Simulation summary

formula	space group	case	method	remark	result
WO2Cl2 + Al → WO2Cl + AlCl reaction with all species adsorbed on W(110)	-	-	r2SCAN+rVV10//rev-vdW-DF2	the same calculation in rev-vdW-DF2 missed its lab check; a pose with a barely broken bond is lower; the barrier may be too low, as DFT didn't follow the whole path	reaction barrier referenced to the separately adsorbed reactants 0.35 eV
a-InGaZnO4 cooled at a rate of 3 × 10¹² K/s	-	O atom (bonded to 1 In and 2 Ga; 2.94 Å from the defect) at an O vacancy holding one H (charge +1; as H on metal; the missing O was bonded to 3 In; nearest metals In at 2.1 Å, In at 2.1 Å, In at 2.2 Å, Zn at 2.9 Å and Ga at 3.4 Å)	LAK on r2SCAN geometries	such values missed their lab check; a learned potential made the glass	nuclear quadrupole coupling constant C_Q of ¹⁷O 5.66 MHz
bare TiN(100) slab	-	reaction [C2H6N]* + MoCp2H2 → H* + [C2H6N]MoH(C5H5)2 (MoCp2H2 = bis(cyclopentadienyl)dihydridomolybdenum) at a full inhibitor layer of bis(dimethylamino)dimethylsilane (bound by SiMe2(NMe2)2 → SiC4H12N* + C2H6N*; 1.1 per nm²), slab cell with a surface area of 1.78 nm²	optB88-vdW//r2SCAN+rVV10	not checked against measurements; from a constrained structure, not a true saddle; its electronic state is in doubt; the true top may be higher	barrier height measured from the adsorbed state 2.88 eV
gas-phase reaction Mg(OtBu)2 + H2O → Mg(OH)(OtBu) + tBuOH	-	-	CCSD(T)//PBE0-D3(BJ)	not checked against measurements; the saddle lies below the separated products; the reactants first form a complex; the barrier from the reactants' complex may be much higher	enthalpy of activation at 298 K (one step, relative to separated reactants) -79.5 kJ mol⁻¹
dissociative (e,2e) reaction of gas-phase SiH3(NiPr2) leading to neutral SiH2(NiPr2) and the H⁺ ion	-	-	r2SCAN-D4//ωB97X-D3(BJ)	not checked against measurements	minimum energy thermochemically required for the reaction at 0 K 17.16 eV
In-Ga-Zn oxide (amorphous, 4:2:3 metal atomic ratio)	-	Zn atom (bonded to 4 O; 3.49 Å from the defect) at an O vacancy holding one H (charge -1; as H on metal; the missing O was bonded to 3 In; nearest metals In at 1.4 Å, In at 2.1 Å, In at 2.3 Å, Zn at 2.9 Å and Zn at 3.3 Å)	LAK on r2SCAN geometries	such values missed their lab check; a learned potential made the glass; it may ionize in a larger cell; metals trap two of the electrons, and in HSE06 such forms are almost never as stable as charge +1	⁶⁷Zn C_Q -29.8 MHz
gallium arsenide (GaAs)	-	phosphorus on the gallium site (P_Ga), total spin moment of 0 μB in the +2 charge state and 1 μB in the +1 charge state	r²SCAN	from an extrapolated curve; such barriers missed their lab check, and real ones can be far lower	classical barrier for electron capture at charge state +2 (configuration-coordinate diagram) 0.23 eV
gaseous SiCl2BrI	-	name: bromodichloroiodosilane	ωB97M-V without VV10//ωB97X-D3(BJ)	-	permanent dipole moment 0.41 D
free-standing α-PbO2-type (Pbcn) SnO2(100) slab with 6 cation layers	-	indexing cell 4.7 Å × 5.7 Å × 5.2 Å, HF uptake of 2 per 30 Å² per side	r2SCAN+rVV10	not checked against measurements	mean Bader charge of the cations in cation layer 1, counted inward from the surface and averaged over the two faces 2.64 e; mean Bader charge of the cations in cation layer 2, counted inward from the surface and averaged over the two faces 2.60 e; mean Bader charge of the cations in cation layer 3, counted inward from the surface and averaged over the two faces 2.59 e
otherwise H-covered Si(001)-2×1	-	reaction SbH3(g) → SbH2* + H* (dissociative adsorption; SbH2 goes to the Ge atom and H to the Si atom) at the two atoms of one dimer (bare Si and bare Ge), 2.36 nm² cell	ωB97M-V//r2SCAN+rVV10	r2SCAN+rVV10 missed its lab check on barriers	ΔE‡ (from the adsorbed state) 0.51 eV; transition-state energy relative to the separated reactants -0.41 eV; reverse activation barrier Ea(rev) 2.24 eV
Ruddlesden-Popper-type Sr2TiO4 with calcium substituting for 4 of the strontium atoms in 4 formula units	-	most stable ordering identified (P-421m), optimized at zero stress	r2SCAN+rVV10	not checked against measurements	Sr-site ECoN 8.4; Δr_max(Sr) from the ideal site 0.01 Å; average Ti bond length 1.946 Å; shortest bond distance involving titanium 1.930 Å; Ti-site ECoN 6; Δr_max(Ti) from the ideal site 0.14 Å
pair of neutral Ne and Ag atoms in vacuum	-	lowest electronic state obtained, classical binary collision, repulsive part of the potential only, energy in the centre-of-mass frame	scalar-relativistic Hartree-Fock	not checked against measurements	transport cross section at 100 eV 3.35 Å²; transport cross section at 300 eV 1.94 Å²; transport cross section at 1000 eV 0.962 Å²; transport cross section at 3000 eV 0.451 Å²
vacuum-separated HfO2 (100) slab containing 6 cation planes and constructed from the non-centrosymmetric orthorhombic structure (space group Pca2_1)	-	polar axis c, 1×2 cell, bare, doped with 2 N for O and 1 O vacancy per 51 Å² cell, dopants in the second cation layer	LDA on r2SCAN+rVV10 geometries	not checked against measurements	energy to dissolve nitrogen, consuming NH3 and producing H2O 2.957 eV per N; vacuum-level offset of the doped film minus that of the undoped film (dopant-side face relative to the opposite face) 0.21 eV
Al8Mo3	C2/m	Al vacancy, the 4i Al site whose nearest neighbor is Al at 2.65 Å, cell with β = 101°	LAK + defect scattering theory	not checked against measurements; only the initial slope, as a whole at.% may add far less; may not be converged with the cell's size	average residual resistivity per at.% over crystal directions, dilute limit 3460 μΩ cm per at.%
4H-SiC(0001), with one H on each top Si atom, after replacing 12.2 H per nm² by F	-	reaction H(surface) + HF(g) → F(surface) + H2(g), A = 0.98 nm² per surface cell	rev-vdW-DF2//r2SCAN+rVV10	r2SCAN+rVV10 missed its lab check on metals; a rebuilt layer, which a real surface needn't reach; on the hexagonally stacked one of this polytype's two terraces	coverage-averaged reaction energy, 0 → this coverage -1.24 eV; mean energy of reaction for raising the coverage from 9.2 per nm² to this value -1.17 eV
the gas-phase dissociation MoO(NMe2)2⁻ → Mo(NMe2)2 + O⁻	-	-	ωB97M-V//ωB97X-D3(BJ)	not checked against measurements	ΔE_diss(0 K) 5.98 eV
the gas-phase dissociative ionization e⁻ + CBr2I2 → CBrI2⁺ + Br + 2 e⁻	-	-	r2SCAN-D4//ωB97X-D3(BJ)	-	minimum energy thermochemically required for the reaction at 0 K 9.56 eV
[Ni(NH3)3(OH)(H2O)2]⁺(aq)	-	S = 1 state in an octahedral environment	ωB97M-V/SMD//B3LYP-D4 with 12 explicit outer waters	-	net IAO charge on the outer-sphere waters -0.04 e
beta-silicon nitride	-	silicon on the nitrogen site (Si_N), minimum-energy configuration at every charge state	DD-r2SCAN	not checked against measurements	relaxation volume for q = -1, EF at the VBM 12.0 Å3; ΔV_rel (q = -1, EF = EC) 9.7 Å3; linear strain dependence of the formation energy under in-plane biaxial tension on (001), defect charge -1, Fermi level pinned at the valence band edge -268 meV/%; strain derivative of the defect formation energy for uniaxial stress along [100] (tensile strain positive), charge state -1, EF at the VBM, minimum over defect orientations -234 meV/%; maximum strain derivative of the defect formation energy over orientations, uniaxial tension along [100], charge state -1, Fermi level at the VBM 118 meV/%
12-cation-layer free-standing (100) slab of NaCl-type GaN (Fm-3m)	-	unpassivated	r2SCAN+rVV10	not checked against measurements	average metal–nitrogen bond distance for surface N bonded to 5 cations 2.11 Å; avg. Bader charge of surface N (CN = 5) -1.65 e
tetragonal (P42/nmc) Hf0.5Zr0.5O2 with Ce on 6.25% of the cation sites	-	stress-free, one quasi-random Hf15Zr15Ce2O64 cell	LDA	the same calculation in r2SCAN+rVV10 missed its lab check	energy above the polar orthorhombic phase (Pca2_1) 23.6 meV per formula unit
amorphous TiO2 with 4.1 OH per nm²	-	reaction O-H* + MoCl5 → O-MoCl4* + HCl at a full inhibitor layer of 3-hexyne (bound by hexyne + H* → C6H11*; 2.7 per nm²), less one molecule per cell,, 1.46 nm² cell	rev-vdW-DF2//r2SCAN+rVV10	not checked against measurements; one patch of a glass that a learned potential made; the separated products may be too high	overall reaction energy, separated reactants to separated products -0.35 eV
titanium-doped In2O3 (Ia-3) containing 9.5×10²⁰ cm⁻³ of substitutional Ti_In (3.12% of that sublattice)	-	r2SCAN cell dimensions of the dopant-free crystal, periodic neutral dopants on 6-coordinate sites with O ligands, local point group 2, spin-orbit effects excluded	TASK on r2SCAN geometries	not checked against measurements; another form is close in energy, and other methods may prefer it	Fermi-surface band velocity as a fraction of the undoped band's, corrected for folding by the dopant superlattice 0.95; unfolded-band spectral weight at kF 92 %; proportion of the band's wavefunction weight on Ti sites at E = EF 3.2 %; projected weight of the undoped band on the atom to be replaced, at the Fermi surface 1.7 %
bixbyite In2O3(111) with a bridging hydroxyl coverage of 3.4 OH/nm²	-	reaction O-H* + Sn(iPr)(NMe2)3 → O-Sn(iPr)(NMe2)2* + HNMe2 (first ligand exchange), lateral cell area of 1.78 nm²	r2SCAN+rVV10	-	zero-point energy correction to the activation energy from the adsorbed state -0.08 eV; ΔE_ZPE of the TS with respect to the separated reactants -0.07 eV; zero-point correction to E_ads before reaction 0.01 eV; ZPE contribution to the overall reaction energy, with reactants and products both at infinite separation 0.06 eV